trigonal Mo2WCr3C6 [P3m1] by optB86b-vdW => density of states within about 0.4 eV of the Fermi level 0.310 states/eV per atom
orthorhombic MnV2Ti [Immm], neutral Ti on the vanadium site (Ti_V), calculated in a cell of 36 atoms by GGA-PBEsol => density of states within about 0.4 eV of the Fermi level 1.038 states/eV per atom
orthorhombic Mo2VNb3Si2 [Pmm2] by r²SCAN => density of states within about 0.4 eV of the Fermi level 0.666 states/eV per atom, shear modulus (Hill average) 117.1 GPa, Young's modulus (Hill average) 297.6 GPa, energy of mixing from V2MoSi and Nb2MoSi in the P42/mmc structure 17.35 meV/atom, Poisson's ratio (Hill average) 0.270, longitudinal speed of sound in a polycrystal 6.879 km/s
monoclinic InPdPt2Mg4 [C2/m] by HSE06 => density of states within about 0.4 eV of the Fermi level 0.243 states/eV per atom
tetragonal AlZn5Ag2 [I4/mmm], In-for-Zn substitution (In_Zn) (next to 4 Ag, 2 Al and 6 Zn), sublattice concentration 1/20 by OFR2 => density of states within about 0.4 eV of the Fermi level 0.301 states/eV per atom
monoclinic ordered Zr0.5Ti0.5Se2 [P2/m] by HISS => density of states within about 0.4 eV of the Fermi level 0.018 states/eV per atom
Au [Im-3m] by BLYP => density of states within about 0.4 eV of the Fermi level 0.271 states/eV per atom
triclinic Ga2In5Te5Se2 [P1], neutral missing Se atom (v_Se) (next to 6 In), calculated in a cell of 42 atoms by r²SCAN => density of states within about 0.4 eV of the Fermi level 0.347 states/eV per atom
trigonal Ga3In2NiY3 [P31m], Al-for-Ga substitution (Al_Ga), sublattice concentration 1/9 by HSE06 => density of states within about 0.4 eV of the Fermi level 0.287 states/eV per atom
monoclinic Ru2Ta16C9 [C2/m], near configuration by HSE06 => density of states within about 0.4 eV of the Fermi level 0.322 states/eV per atom
hexagonal Ga2Ir [P-62m], neutral missing Ga atom (v_Ga) (12-fold site), calculated in a cell of 27 atoms by r2SCAN+SOC => density of states within about 0.4 eV of the Fermi level 0.305 states/eV per atom
orthorhombic Ga2Ba5Sb [Fmmm], neutral missing Ba atom (v_Ba) (site 1 of 3), calculated in a cell of 32 atoms by HISS => density of states within about 0.4 eV of the Fermi level 0.765 states/eV per atom
tetragonal AgAu5 [P4/mmm] by HSE06 => density of states within about 0.4 eV of the Fermi level 0.242 states/eV per atom
V2MoB6 [P6/mmm], neutral V vacancy, 54-atom cell by r2SCAN+SOC => density of states within about 0.4 eV of the Fermi level 0.381 states/eV per atom
trigonal PbCoIrO6 [P312], neutral F interstitial (F_i), calculated in a cell of 27 atoms by r2SCAN+rVV10 (remark: doubtful: the cells may be in different spin or electronic states, so their differences needn't come from the stated change) => density of states within about 0.4 eV of the Fermi level 0.499 states/eV per atom
orthorhombic NbZrCN [Pmm2], Se-for-N substitution (Se_N) (next to 4 Nb and 2 Zr), sublattice concentration 1/8 by vdW-DF-cx => density of states within about 0.4 eV of the Fermi level 0.286 states/eV per atom